Simulation summary

With HSE06-D3(BJ)//r²SCAN+rVV10 with a CCSD(T) cluster correction, we obtain for the reaction O-H* + ZnEt2 → O-ZnEt* + C2H6 (first ligand exchange) on α-cristobalite SiO2(101) with 2.4 OSiMe3 and 2.4 OH per nm² (1.63 nm² cell) (remark: r2SCAN+rVV10 missed its lab check on barriers) a forward barrier from the adsorbed state of 0.98 eV, a transition-state energy relative to the separated reactants of 0.24 eV, a reverse barrier height measured from the adsorbed product state of 1.94 eV and an overall E_a (max. rise from any state to a later state, incl. desorption) of 0.98 eV.